| formula | symmetry | system | method | remark | result |
|---|---|---|---|---|---|
| wurtzite InN | - | (11-20) face, 7.1 Å thick | GGA-PBEsol | - | surface energy γ 1.4 J m-2 |
| ordered WS₀.₅Se₁.₅ | No. 156 | neutral Se vacancy (site 3 of 3), supercell of 24 atoms | HSE | - | calculated max. energy gap near EF 0.777 eV; calculated energy gap between occupied and unoccupied states 0.777 eV |
| NbTaTi₂C₄ | No. 160 | neutral antisite Nb on the Ti sublattice (site 2 of 2), 32-site supercell, all Δμ = 0 relative to the elemental phases | MACE-MPA-0 (machine-learned potential) | - | formation enthalpy 0.7 eV |
| Mo₃TiCN₃ | No. 156 | - | r²SCAN | - | net magnetization 0.1 Bohr magnetons per atom |
| KRbCrF6 | F-43m | - | revPBE | - | largest local magnetic moment (spin contribution) 1.678 μB |
| Na2Zn3Te4 | P-43m | neutral Na vacancy (site 2 of 2), 36-atom cell, from the pure elements | GGA-PBE | doubtful: it includes the strain energy of another functional's geometry | formation enthalpy 0.7 eV |
| β-CoAl | - | - | GGA-PBEsol | doubtful | mean density of states in a window of roughly ±0.4 eV centred on EF 0.422 states/eV per atom |
| Li3Ag | P63/mmc | (0001) surface, 4.6 Å film | WC | - | work function Φ 3.0 eV |
| Zn₄BeMgSe₆ | No. 156 | - | GGA-PBEsol | - | a 3.959 Å; c-axis length 19.52 Å |
| W₂Ta | No. 69 | (100) face, 6.4 Å thick | GGA-PBEsol | doubtful: the cell's symmetry or starting geometry may have kept it from a lower structure | surface energy γ 4.1 J m-2 |
| Cd₂EuAs₂ | No. 164 | Ba substituting for Eu, 1 in every 6 substituted | LDA+U | - | mean density of states in a window of roughly ±0.4 eV centred on EF 0.032 states/eV per atom; degree of spin polarisation around EF 45.91 %; net spin magnetization integrated over the cell 34.96 μB; largest local magnetic moment (spin contribution) 6.752 μB |
| L12 Zn₃Ti | - | neutral Ti vacancy, supercell of 32 atoms | GGA-PBEsol | - | average nearest-neighbor outward relaxation at the defect site -0.055 Å; displacement d_max of the most displaced host atom 0.055 Å |
| B3 AlP | - | (110) face, 3.9 Å thick | GGA-PBE | doubtful: it includes the strain energy of another functional's geometry | surface energy γ 0.7 J m-2 |
| InGaAs2 | Pmc21 | - | PBE+D3 | - | formation energy -0.3 eV per atom |
| MgCdZn2Te4 | Cm | (010) surface, 6.6 Å film | DFT-LDA | - | calculated E_gap 1.7 eV |
| Ag₃Pd | No. 139 | (100) face, 8.2 Å thick | PET-OMAD-S (machine-learned potential) | - | surface energy γ 1.3 J m-2 |